{"formula": "Li2IrAl", "sg": "F-43m, no. 216", "xc": "r²SCAN", "phonon-limited resistivity at 300 K along the most conductive direction (r2SCAN) [μΩ-cm]": 6.40, "resistivity anisotropy ρ_max/ρ_min (r2SCAN)": 1, "electrical resistivity due to phonon scattering at 77 K, calculated with Ziman's formula and the r2SCAN functional [μΩ-cm]": 0.92, "temperature coefficient of resistivity (TCR) due to electron-phonon scattering at 300 K, calculated with r2SCAN [% per K]": 0.39, "Drude relaxation time at 300 K (r2SCAN) [fs]": 17.3, "ħω_p (r²SCAN) [eV]": 6.64}
{"formula": "Zr2CdZnAl4", "sg": "P4/mmm, no. 123", "xc": "r²SCAN", "phonon-limited resistivity at 300 K along the most conductive direction (r2SCAN) [μΩ-cm]": 6.24, "resistivity anisotropy ρ_max/ρ_min (r2SCAN)": 1.28, "electrical resistivity due to phonon scattering at 77 K, calculated with Ziman's formula and the r2SCAN functional [μΩ-cm]": 0.79, "temperature coefficient of resistivity (TCR) due to electron-phonon scattering at 300 K, calculated with r2SCAN [% per K]": 0.39, "Drude relaxation time at 300 K (r2SCAN) [fs]": 23.6, "ħω_p (r²SCAN) [eV]": 5.33}